Computed values

According to DFT (PBEsol), Cu2BiO3 (P21/c, monoclinic) has a mean nearest-neighbour (NN) distance of copper for a coordination number of 2 of 1.869 Å.